PtNi3Ge2Si2 in No. 99 by vdW-DF-C09 → DOS within ~0.4 eV of EF 0.307 states/eV per atom